{"compound": "Rh2PdSn intermetallic", "space_group": "I4/mmm", "method": "r2SCAN", "resistivity times mean free path along worst axis [×10⁻¹⁶ Ω m²]": 9.78, "spin polarisation of current [%]": 25}
{"compound": "Hf4N2PSn", "space_group": "P-6m2", "method": "r2SCAN", "plasma frequency [eV]": 4.61, "rms Fermi velocity [×10⁵ m/s]": 7.04, "resistivity times mean free path [×10⁻¹⁶ Ω m²]": 16.7, "lowest plasma frequency [eV]": 2.86, "highest plasma frequency [eV]": 5.27, "resistivity times mean free path along best axis [×10⁻¹⁶ Ω m²]": 12.9}
{"compound": "V6PtSb", "space_group": "Pm-3", "method": "r2SCAN", "mean Bader basin volume (V) [Å³]": 11.6, "mean Bader basin volume (Pt) [Å³]": 22.9, "mean Bader basin volume (Sb) [Å³]": 22.6}
{"compound": "vistepite (B2H2Mn4O18Si4Sn)", "method": "r²SCAN+U", "electrons per atom (filled shells, O 2p)": 5.1, "band centre from the valence band top (filled shells, O 2p) [eV]": -4.00}
{"compound": "Ni2RhZn3", "space_group": "Cmmm", "method": "r2SCAN", "elastic constant (C11) [GPa]": 310, "elastic constant (C12) [GPa]": 73.2, "elastic constant (C13) [GPa]": 151, "elastic constant (C22) [GPa]": 309, "elastic constant (C23) [GPa]": 150, "elastic constant (C33) [GPa]": 238}
{"compound": "Ni2Ru2Ir intermetallic", "space_group": "P21/m", "method": "r2SCAN", "plasma frequency [eV]": 3.48, "rms Fermi velocity [×10⁵ m/s]": 2.21, "resistivity times mean free path [×10⁻¹⁶ Ω m²]": 9.78, "lowest plasma frequency [eV]": 2.93, "highest plasma frequency [eV]": 3.77, "resistivity times mean free path along best axis [×10⁻¹⁶ Ω m²]": 8.18}
{"compound": "rubidium copper zinc fluoride Rb2CuZn3F12", "space_group": "P21/m", "method": "r2SCAN", "site moments (Cu) [μB]": 1.15}
{"compound": "rhodium niobium telluride RhNb5Te12", "space_group": "C2/m", "method": "r²SCAN+rVV10", "states at the Fermi level per eV per atom of its element (Rh 4d)": 0.17, "states at the Fermi level per eV per atom of its element (Nb 4d)": 0.90, "states at the Fermi level per eV per atom of its element (Te 5s)": 0.008, "states at the Fermi level per eV per atom of its element (Te 5p)": 0.24}
{"compound": "TiPd2Pt5 intermetallic", "space_group": "Pbam", "method": "r2SCAN", "field gradient Vzz (Ti) [×10²¹ V/m²]": -2.09, "field gradient's asymmetry (Ti)": 0.64, "quadrupole coupling size (Ti) [MHz]": 12.5, "highest NQR line (Ti) [MHz]": 2.56, "field gradient Vzz (Pd) [×10²¹ V/m²]": -2.75, "field gradient's asymmetry (Pd)": 0.17}
{"compound": "cerium nickel phosphide CeNi2P2", "space_group": "I4/mmm", "method": "r2SCAN", "permittivity at 633 nm (ε1)": -3.3, "permittivity at 633 nm (ε2)": 17}
{"compound": "cobalt iron fluoride Co2FeF6", "space_group": "C2/m", "method": "r²SCAN+U shifted to the HSE06 gap", "onset of direct absorption at 1 per μm [eV]": 4.66, "calculated onset above band gap [eV]": 1.15, "onset of direct absorption at 10 per μm [eV]": 6.61, "direct absorption at 589 nm [per μm]": 0.00, "efficiency of an ideal solar cell 0.5 μm thick by direct absorption [%]": 0.0}
{"compound": "Cs3TlMn2Br9", "space_group": "P-3m1", "method": "r²SCAN+U+rVV10", "formation energy [eV/atom]": -1.49}
{"compound": "CaAu5In intermetallic", "space_group": "I-4m2", "method": "r2SCAN", "reflectance (450 nm) [%]": 57, "reflectance (550 nm) [%]": 69, "reflectance (633 nm) [%]": 68, "reflectance (650 nm) [%]": 67}
{"compound": "Sc4FeCo", "space_group": "P4/mmm", "method": "r2SCAN", "states at the Fermi level [per eV per atom]": 0.67}
{"compound": "HPbS", "space_group": "P21/c", "method": "r²SCAN+rVV10", "field gradient Vzz (S) [×10²¹ V/m²]": 0.62, "field gradient's asymmetry (S)": 0.24, "quadrupole coupling size (S) [MHz]": 1.04, "highest NQR line (S) [MHz]": 0.523}
{"compound": "strontium nickel rhodium germanide SrNiRhGe2", "space_group": "P4/nmm", "method": "r2SCAN", "formation energy [eV/atom]": -0.66}